Simulation summary

r2SCAN run on orthorhombic NiSi (nickel monosilicide) (space group Pnma, #62), Ge-C pair (Ge on Si's site and C off-centre on a vacant Ni site), MnP type structure, 96-site supercell, 2.01 Å apart, on lattice sites 2.26 Å apart, sharing 1 host neighbour, C beside 3 Si and 1 Ni finished: shortest C-Si distance = 1.88 Å, displacement of C off the lattice site = 0.94 Å